First-principles data

According to r2SCAN+rVV10, Ag2Cs3LiTe3 (Amm2) has a formation energy from the elements of -0.92 eV atom⁻¹.
At the PBE level, GaPdY (Pnma) shows a formation energy from the elements of -0.90 eV atom⁻¹.